Calculated properties

Crystal & System & Method & Remark & ¹⁷⁷Hf Fermi contact hyperfine interaction [MHz] & ¹⁷⁷Hf dipolar HFC A$_{dip}$ (A∥ = A$_{iso}$ + 2A_dip) [MHz] \\
\hline
monoclinic hafnium oxide & magnesium-lithium pair (Mg$_{\mathrm{Hf}}$–Li$_{\mathrm{i}}$), charge 0, spin 1/2, about C1 symmetry, nucleus: Hf with 7 O at 2.08 to 2.25 Å, 2.25 Å from the atom with the most spin & DD-PBE0 on HSE06 geometries & this charge is never the stable one; the isotropic part lacks core polarization & -14.0 & -0.67 \\